Calculated properties

We ran PBEsol with the coupling to phonons on PrMg2PdSn [I4/mmm] and found that its γ is 7.24 mJ/(mol K²).

When La2TeI2 [R-3m] is calculated with PBEsol with the coupling to phonons, the γ is 9.05 mJ/(mol K²).